Simulation summary

Formula, System, Functional, Result
VPt2Te6, sheet, DFT-PBE, net magnetic moment μ 0.18 μB per atom
tetragonal Ru2Sr3O7, -, DFT-PBE, D(E) averaged from about 0.4 eV below to about 0.4 eV above E_F 0.397 states/eV per atom; near-E_F spin polarization -27.06 %; largest local magnetic moment (spin contribution) 1.362 μ_B